compound & space group & functional & remark & result \\
\hline
monoclinic Hf3TiN5 & P2_1/m & DFT (r2SCAN) & - & ΔHf -1.87 eV/atom \\
orthorhombic Zn2TiTe4 & Pnnm & r2SCAN+rVV10 & the magnetic order is undecided & total magnetic moment per atom 0.01 μB/atom \\
monoclinic CaMgFeTe3 & P2_1/m & DFT (r2SCAN) & - & atomic volume 28.7 Å³ per atom \\
tetragonal LuCo & I4_1/amd & DFT (r2SCAN) & - & atomic volume 19.5 Å³ per atom \\